compound	space group	system	theory	remark	result
HfRe$_{3}$S$_{6}$Te$_{2}$	P3m1	-	rVV10	-	volume per atom 21.1 Å³ per atom
RbAgS	P$\bar{6}$m2	-	MS2	-	direction-averaged hole mass m$_{h}$ (harmonic mean) 0.387 m_0
methane	I$\bar{4}$3m	at p = 0.5 GPa	r²SCAN+D3(BJ)	doubtful: two programs disagree under rVV10	lowest Γ-point phonon frequency excluding acoustic modes (imaginary reported as negative) 217.9 cm^-1
Sr$_{3}$Cu$_{2}$Mg$_{2}$P$_{4}$	P$\bar{3}$m1	-	PET-OMAD-S (machine-learned potential)	-	elastic stiffness coefficient c$_{44}$ 44.23 GPa; VRH Poisson's ratio 0.212; longitudinal sound velocity v$_{l}$ (polycrystalline) 5.445 km/s; isotropic aggregate V$_{S}$ 3.291 km/s; θ$_{D}$^el 391.6 K
Sr$_{4}$Sn$_{4}$As$_{3}$P	Cm	-	MACE-MPA-0 (machine-learned potential)	-	ΔE$_{f}$ -0.60 eV atom⁻¹
Mn$_{2}$FeGa	F$\bar{4}$3m	biaxially strained by -1% in the (001) plane	revTPSS	-	density of states within about 0.2 eV of the Fermi energy 0.935 states/eV per atom; average Fermi velocity 1.646 10⁵ m/s; spin polarization ratio near the Fermi energy 20.59 %; largest single-site spin moment (m$_{max}$) 3.007 μ_B
PtRhSi	F$\bar{4}$3m	-	MACE-MPA-0 (machine-learned potential)	-	longitudinal sound velocity v$_{l}$ (polycrystalline) 5.067 km/s; isotropic aggregate V$_{S}$ 2.543 km/s; θ$_{D}$^el 343.8 K
In2AsBi	I-42d	-	DFT (r2SCAN)	-	lowest Γ-point phonon frequency excluding acoustic modes (imaginary reported as negative) 33.35 cm^-1